Computed values

SnGe9 [Imm2, #44]
functional: HSE
electronic DOS in a window of about ±0.4 eV centered on the Fermi energy: 0.012 states/eV per atom

YAuBi2 [C2/m, #12], Pt_Au defect, sublattice concentration 1/8
functional: DFT-LDA
electronic DOS in a window of about ±0.4 eV centered on the Fermi energy: 0.457 states/eV per atom

BaCo2S3 [Cmcm], Cl substituting for S (4-fold site), 1 in 12
functional: HSE
remark: doubtful: the cells may be in different spin or electronic states, so their differences needn't come from the stated change
electronic DOS in a window of about ±0.4 eV centered on the Fermi energy: 0.027 states/eV per atom
spin polarisation of the electronic states near the Fermi level: 22.07 %
total magnetization of the cell: 17 μB
largest on-site spin moment: 2.363 μB

Pd6Ag2Ge [P-62m, #189], neutral V_Ag defect, calculated in a cell of 27 atoms
functional: r²SCAN
electronic DOS in a window of about ±0.4 eV centered on the Fermi energy: 0.546 states/eV per atom

Ir5In2Sn5 [I4mm, #107]
functional: r2SCAN+SOC
remark: doubtful: the average over energy may be far from the value at the Fermi level itself, and can even change the other way
electronic DOS in a window of about ±0.4 eV centered on the Fermi energy: 0.392 states/eV per atom

V4Cr3Ga [P4/mmm, #123], neutral Cr_Ga defect, calculated in a cell of 32 atoms
functional: DFT-LDA
electronic DOS in a window of about ±0.4 eV centered on the Fermi energy: 0.949 states/eV per atom

Y2ScInO [P4/mmm, #123], neutral Y_In defect, calculated in a cell of 30 atoms
functional: r²SCAN
electronic DOS in a window of about ±0.4 eV centered on the Fermi energy: 0.729 states/eV per atom

Rh3Cu4 [I4/mmm, #139]
functional: r2SCAN+SOC
electronic DOS in a window of about ±0.4 eV centered on the Fermi energy: 0.942 states/eV per atom

CuAu5 [P2/m, #10]
functional: vdW-DF-cx
electronic DOS in a window of about ±0.4 eV centered on the Fermi energy: 0.287 states/eV per atom

hcp Ni [P63/mmc], Ir substituting for Ni, 6.25% Ir
functional: r²SCAN
electronic DOS in a window of about ±0.4 eV centered on the Fermi energy: 1.377 states/eV per atom
spin polarisation of the electronic states near the Fermi level: -75.17 %
total magnetization of the cell: 11.83 μB
largest on-site spin moment: 0.818 μB

MnAu5In [P4/mmm, #123], Mg_In defect, sublattice concentration 1/4
functional: HSE
electronic DOS in a window of about ±0.4 eV centered on the Fermi energy: 0.291 states/eV per atom
spin polarisation of the electronic states near the Fermi level: -6.54 %
total magnetization of the cell: 19.08 μB
largest on-site spin moment: 4.605 μB

ZrTa2Ru4Ga [C2/m]
functional: r²SCAN
electronic DOS in a window of about ±0.4 eV centered on the Fermi energy: 0.580 states/eV per atom
ΔE_mix vs. R-3m Zr3Ru4Ga and R-3m Ta3Ru4Ga: -15.88 meV atom⁻¹

RuRh3 [Pm-3m, #221], neutral V_Ru defect, calculated in a cell of 32 atoms
functional: HSE
electronic DOS in a window of about ±0.4 eV centered on the Fermi energy: 0.865 states/eV per atom

MoPtPdNi [P4mm, #99]
functional: HSE03
electronic DOS in a window of about ±0.4 eV centered on the Fermi energy: 0.593 states/eV per atom

Ta4W3Ir [Pmmm]
functional: r2SCAN+SOC
electronic DOS in a window of about ±0.4 eV centered on the Fermi energy: 0.478 states/eV per atom

Pd3Ge [I4/mcm, #140], neutral V_Ge defect, calculated in a cell of 32 atoms
functional: r²SCAN
electronic DOS in a window of about ±0.4 eV centered on the Fermi energy: 0.524 states/eV per atom

CrB-type nickel monoboride, Br_B defect, sublattice concentration 1/12
functional: optB88-vdW
electronic DOS in a window of about ±0.4 eV centered on the Fermi energy: 0.410 states/eV per atom

Cr2WMoC4 [Pmm2, #25], neutral Mo_W defect, calculated in a cell of 32 atoms
functional: GGA-PBEsol
electronic DOS in a window of about ±0.4 eV centered on the Fermi energy: 0.294 states/eV per atom

GaAlNAs [P2221, #17]
functional: HSE
electronic DOS in a window of about ±0.4 eV centered on the Fermi energy: 0.115 states/eV per atom

Fe5Co3B8 [Pm], neutral Fe vacancy (site 3 of 5), 32-atom cell
functional: HSEsol
electronic DOS in a window of about ±0.4 eV centered on the Fermi energy: 0.249 states/eV per atom
spin polarisation of the electronic states near the Fermi level: -17.37 %
total magnetization of the cell: 25.46 μB
largest on-site spin moment: 2.730 μB

Hf3Ti2C5 [C2/m, #12], Ta_Ti defect, sublattice concentration 1/6
functional: optB86b-vdW
electronic DOS in a window of about ±0.4 eV centered on the Fermi energy: 0.167 states/eV per atom

PdNi3Ga3Al [R3], neutral C interstitial, 32-atom cell
functional: r²SCAN
electronic DOS in a window of about ±0.4 eV centered on the Fermi energy: 0.242 states/eV per atom

HfCrN [P4/nmm, #129]
functional: PBEsol+SOC
electronic DOS in a window of about ±0.4 eV centered on the Fermi energy: 0.511 states/eV per atom

α-Ta2C [P-3m1], La substituting for Ta, 1 in 18
functional: r2SCAN+D3(BJ)-ATM
electronic DOS in a window of about ±0.4 eV centered on the Fermi energy: 0.371 states/eV per atom

In3B3P5As [P3m1, #156], Cd_In defect (site 2 of 3), sublattice concentration 1/9
functional: DFT-LDA
electronic DOS in a window of about ±0.4 eV centered on the Fermi energy: 0.143 states/eV per atom

Hf2VC3 [P-3m1, #164], Ge_C defect (next to 3 Hf and 3 V), sublattice concentration 1/12
functional: GGA-PBEsol
electronic DOS in a window of about ±0.4 eV centered on the Fermi energy: 0.350 states/eV per atom

Ca4Zr3TaN8 [R-3m], As substituting for N (next to 3 Ca and 3 Zr), 1 in 16
functional: r²SCAN
electronic DOS in a window of about ±0.4 eV centered on the Fermi energy: 0.142 states/eV per atom

Cs2NbClI5 [I4mm]
functional: r2SCAN+SOC
electronic DOS in a window of about ±0.4 eV centered on the Fermi energy: 0.744 states/eV per atom

Zr5Ti3O4 [Cm, #8]
functional: BLYP
electronic DOS in a window of about ±0.4 eV centered on the Fermi energy: 0.455 states/eV per atom

TaWSe4 [P-6m2, #187], Sb_W defect, sublattice concentration 1/4
functional: rev-vdW-DF2
electronic DOS in a window of about ±0.4 eV centered on the Fermi energy: 0.524 states/eV per atom

Mo4Ru6CoNi [Cm, #8]
functional: GGA-PBEsol
electronic DOS in a window of about ±0.4 eV centered on the Fermi energy: 1.024 states/eV per atom
ΔE_mix vs. P3m1 Mo2Ru3Ni and P3m1 Mo2Ru3Co: 1.896 meV atom⁻¹

CdGeAsP [P1, #1]
functional: r²SCAN
electronic DOS in a window of about ±0.4 eV centered on the Fermi energy: 0.243 states/eV per atom